Calculated properties

| crystal | symmetry | theory | remark | E$_{mix}$ (ref. Sc$_{2}$Se$_{3}$ and Sc$_{2}$S$_{3}$, both P21/m) [meV atom⁻¹] |
|---|---|---|---|---|
| Sc$_{4}$SeS$_{5}$ | Pm | HSE06 | doubtful: it includes the strain energy of another functional's geometry | -1.380 |